r2SCAN+rVV10 run on bare a-InGaZnO4 surface, surface O atom (bonded to Ga and In, and to Mg of the adsorbate; 0.1 Å below the adsorbate-free surface's top heavy atom) beside intact adsorbed MgCp2, coverage 0.86 per nm² (remark: one small patch, and a learned potential made the glass; partly dissociated, with a bond stretched by over 18%; at best metastable, as a reacted form is lower) finished: O–Ga bond length = 1.84 Å, O–In bond length = 2.04 Å, surface–adsorbate O–Mg bond length = 1.93 Å